formula	symmetry	case	method	result
Mg$_{3}$Y$_{4}$Ir	P4/mmm	neutral V$_{Y}$ (14-fold site), calculated in a cell of 32 atoms	r2SCAN+SOC	N(E) within ~0.4 eV of E$_{F}$ 0.777 states/eV per atom
La$_{6}$SbTe$_{3}$S$_{2}$	C2/m	-	r2SCAN+D4	N(E) within ~0.4 eV of E$_{F}$ 0.514 states/eV per atom
GdRu$_{3}$B$_{2}$	P6/mmm	-	HISS	N(E) within ~0.4 eV of E$_{F}$ 0.299 states/eV per atom; spin polarization near E$_{F}$ 18.23 %; largest local magnetic moment (spin contribution) 7.284 μ_B
Pd$_{2}$In$_{3}$	P$\bar{3}$m1	Ag$_{Pd}$, 1/12 substitution	SG4	N(E) within ~0.4 eV of E$_{F}$ 0.277 states/eV per atom